Computed values

According to PBEsol, HfO2: monoclinic HfO2 with 1 C and 2 N added, and 2 O removed, structure 1e8207 has an energy from the start of -3.34 eV.

According to r2SCAN, Si: the Si(001) surface with 1 C and 2 H added, and 2 Si removed, structure 6e1ddb has an energy from the start of -2.01 eV.

At the PBEsol level, Ru: the Ru(0001) surface with 4 N added, structure 1e70a1 shows an energy from the start of -2.40 eV.

At the PBEsol level, GaN: GaN with 2 N added, in charge state +1, structure 8ef8e0 shows an energy from the start of -0.77 eV.

According to PBEsol, Cu: the Cu(111) surface with 2 Si and 2 H added, structure 4677ac has an energy from the start of -0.93 eV.

According to PBEsol, SiO2: α-quartz with 1 C and 3 N added, and 2 O removed, structure e7e602 has an energy from the start of -3.72 eV.

According to PBEsol, SiC: 4H-SiC with 1 N added, and 1 C and 1 Si removed, in charge state −1, structure 1f5cc9 has an energy from the start of -0.28 eV.

At the r2SCAN level, Ge: germanium with 1 B and 1 N added, and 3 Ge removed, in charge state −1, structure 1dbf1c shows an energy from the start of -0.85 eV.